DFT results

PtNi<sub>2</sub>Al<sub>3</sub>(0 1 0) surface (Cmmm) (slab thickness = 6.2 Å) was studied in PBE, where its work function Φ equals 4.84 eV.

Within PBE, orthorhombic platinum monosilicide(0 0 1) surface (Pnma) (slab thickness = 8.9 Å) is found to have a work function Φ of 4.79 eV. As measured, PtSi (Pnma) has a work function of 5.4 eV (300 K).

Within optB88-vdW, the (10-11) surface of hcp Rh (P63/mmc) (12.3 Å film) is found to have a work function Φ of 5.39 eV. Experiment gives Rh (Fm-3m) a work function of 4.98 eV (thermionic).

Within PBEsol, MoRu(11-20) surface (P-6m2) (slab thickness = 6.8 Å) is found to have a work function Φ of 4.24 eV.

Within r²SCAN, HfZrN(1 0 0) surface (Pmn2<sub>1</sub>) (slab thickness = 6.6 Å) is found to have a work function Φ of 3.16 eV.

Within r²SCAN, a (110) surface slab of PdNi<sub>3</sub> (around 8 Å thick, {111} surface in the parent cubic setting, substitutional Au on the outermost Pd sites) is found to have a work function Φ of 5.04 eV.

AlB2-type niobium diboride(11-20) surface (slab thickness = 10.8 Å) was studied in LDA, where its work function Φ equals 5.08 eV. When NbB2 (P6/mmm) is measured, the work function is 4.07 eV (298 K).

Mg<sub>2</sub>SnSiN<sub>4</sub>(1 0 0) surface (I-4) (slab thickness = 7.1 Å) was studied in r2SCAN+D3(BJ), where its work function Φ equals 5.47 eV.

A (0001) film of ThCd3 (about 10 Å thick, with Zn for the outermost Cd) was studied in r2SCAN+SOC, where its work function Φ equals 3.37 eV.

Within PBEsol+U, a (001) surface slab of CaGe (t ≈ 8 Å, outermost Ca atoms replaced with Gd) is found to have a work function Φ of 3.26 eV.

A sheet of HfZrSe2Te2 (Pm) (1 layer) was studied in optB88-vdW, where its work function Φ equals 4.45 eV.

Within LDA, a (010) surface slab of Ta<sub>2</sub>AsP (film thickness ca. 8 Å, Miller indices {100} in the underlying tetragonal lattice, Ge substitution at the outermost As positions) is found to have a work function Φ of 4.86 eV.

Within LDA, the (100) surface of CoMnAs2 (Pmn21) (5.2 Å film) is found to have a work function Φ of 4.65 eV.

φ-AgIn<sub>2</sub>(1 0 1) surface (I4/mcm) (slab thickness = 11.1 Å) was studied in LDA, where its work function Φ equals 4.28 eV.

TaSiC<sub>2</sub>(11-20) surface (P3m1) (slab thickness = 9.7 Å) was studied in PBEsol, where its work function Φ equals 4.06 eV.

The (010) surface of PtNiGeSi (Pmc21) (18.0 Å film) was studied in PBEsol, where its work function Φ equals 4.61 eV.